First-principles data

Crystal, Space group, Case, Functional, Remark, E_form [eV]
TaNbCu2Al2, Amm2, "neutral Nb-on-Al antisite (next to 2 Al, 4 Cu, 3 Nb and 3 Ta), 36-atom cell, from the pure elements", MACE-MPA-0 (machine-learned potential), -, 1.44
Pb7STe6, P-1, "neutral Pb antisite on the Te site (site 2 of 3), vs. pure elements, 28 atoms/cell", HSE06, doubtful: it includes the strain energy of another functional's geometry, 2.52
SrAu3Ge, C2/m, "neutral Sr interstitial, 30-atom cell, from the pure elements", r²SCAN, -, 0.48
FrK2CrO4, I-42m, "neutral Cr vacancy, 32-atom cell, from the pure elements", r²SCAN+rVV10, -, 11.72
RaSnF6, R-3, "neutral He interstitial, 24-atom cell, from the pure elements", GGA-PBEsol, -, 0.79
Pt5S4Se3Te3, P3m1, "neutral Se-on-Pt antisite (site 1 of 5), 45-atom cell, from the pure elements", PET-MAD-S 1.6 (machine-learned potential), doubtful: it includes the strain energy of another functional's geometry, 2.33
HfTiWGe6, P2, "neutral Ti antisite on the W site, vs. pure elements, 36 atoms/cell", GGA-PBEsol, -, -1.49
Ga3Al4P6As, R3m, "neutral Cu interstitial, 56-atom cell, from the pure elements", r²SCAN+rVV10, -, 2.06
HfTi4N4, I4/m, "neutral Ti interstitial, vs. pure elements, 36 atoms/cell", WC, doubtful: it includes the strain energy of another functional's geometry, 6.43
CsRbHgSn, Amm2, "neutral Hg vacancy defect, vs. pure elements, 32 atoms/cell", r²SCAN, -, 1.38
Ti5TaC5, P-1, "neutral Ta antisite on the Ti site (site 2 of 3), vs. pure elements, 33 atoms/cell", r²SCAN+rVV10+SOC, doubtful: it includes the strain energy of another functional's geometry, 0.32
Sr3Al2Hf3O12, R3, "neutral O interstitial, vs. pure elements, 40 atoms/cell", GGA-PBEsol, "doubtful: the cells may differ in a second way, such as a distortion that only some of them made, so their differences needn't come from the stated change", 0.15
Ta4NbVN6, P-6, "neutral vanadium antisite on the Ta site (site 1 of 3), vs. pure elements, 36 atoms/cell", optB86b-vdW, doubtful: it includes the strain energy of another functional's geometry, 0.32
vanadium pentoxide, Cc, "neutral O vacancy defect (site 4 of 5), vanadium-rich, 28 atoms/cell", HSE06, doubtful: it includes the strain energy of another functional's geometry, -0.81
HfZr2TaN4, P3m1, "neutral Zr vacancy defect (site 2 of 2), vs. pure elements, 32 atoms/cell", r²SCAN+SOC, doubtful: it includes the strain energy of another functional's geometry, 3.54
Cs3ReO5, Cmcm, "neutral O vacancy (site 2 of 3), 36-atom cell, from the pure elements", HSE06, doubtful, 2.93
La2H2Cl3I, P3m1, "neutral interstitial F atom, vs. pure elements, 32 atoms/cell", optPBE-vdW, doubtful: it includes the strain energy of another functional's geometry, -1.62
Cd2BiAsO6, Cmc21, "neutral H interstitial, 40-atom cell, from the pure elements", r²SCAN, -, 1.30
ZrRuPdGa, I-4m2, "neutral Zr vacancy defect, vs. pure elements, 32 atoms/cell", HSE06, doubtful: it includes the strain energy of another functional's geometry, 3.88
NaYCoWO6, P2_1, "neutral Y antisite on the W site, vs. pure elements, 40 atoms/cell", GGA-PBEsol, -, -0.41
Y4N2S2Se, C2/m, "neutral N vacancy defect, vs. pure elements, 27 atoms/cell", SG4, doubtful: it includes the strain energy of another functional's geometry, 3.18
Hg2Zn4SeTe5, P3m1, "neutral Te vacancy defect (site 2 of 5), vs. pure elements, 48 atoms/cell", GGA-PBEsol, -, 1.44
Hf3B2Bi, P6_3/mmc, "neutral Hf interstitial, vs. pure elements, 36 atoms/cell", HSE06, doubtful: it includes the strain energy of another functional's geometry, 5.47
Ga4AlAs4Sb, R3m, "neutral Al-on-Ga antisite (site 4 of 4), 30-atom cell, from the pure elements", r²SCAN+rVV10, doubtful: it includes the strain energy of another functional's geometry, -0.33